Simulation summary

Formula	Symmetry	Method	Density of electronic states g(E) within roughly 0.2 eV on either side of the Fermi level [states/eV per atom]	Fermi velocity averaged over the Fermi surface [10⁵ m/s]	VRH shear modulus G [GPa]	Aggregate Young's modulus Y (VRH) [GPa]	Total energy with respect to the rutile-type structure [meV atom⁻¹]	VRH Poisson's ratio
WO2	Fm-3m	GGA-PBEsol	1.432	2.132	43.45	124.8	461.8	0.436